DFT results

PbGe2SnTe5 (#156), at p = 1 GPa by rev-vdW-DF2 (remark: doubtful) → N(E) within ~0.2 eV of E_F 0.494 states/eV per atom
TaPtS2Se2 (#12) by r2SCAN+rVV10 → N(E) within ~0.2 eV of E_F 0.488 states/eV per atom
MnFe (#123) by GGA-PBEsol (remark: doubtful: the run may have ended in a false, metastable or unconverged electronic or spin state) → N(E) within ~0.2 eV of E_F 1.504 states/eV per atom, mean Fermi velocity ⟨v_F⟩ 3.207 10⁵ m/s
tantalum(IV) oxide, 2D sheet by DFT-LDA → N(E) within ~0.2 eV of E_F 0.839 states/eV per atom
HfMoN2 (#187) by GGA-PBE → N(E) within ~0.2 eV of E_F 0.452 states/eV per atom, mean Fermi velocity ⟨v_F⟩ 4.400 10⁵ m/s
ZrVN2 (#164), (0001)-plane biaxial strain: -4.5% by DFT-LDA → N(E) within ~0.2 eV of E_F 0.543 states/eV per atom, mean Fermi velocity ⟨v_F⟩ 3.841 10⁵ m/s
CoNiB2 (Amm2), -3% biaxial strain in the (001) plane by BLYP → N(E) within ~0.2 eV of E_F 0.477 states/eV per atom, mean Fermi velocity ⟨v_F⟩ 3.629 10⁵ m/s
GeCSi6 (#146), (0001)-plane biaxial strain: -3% by GGA-PBEsol → N(E) within ~0.2 eV of E_F 0.164 states/eV per atom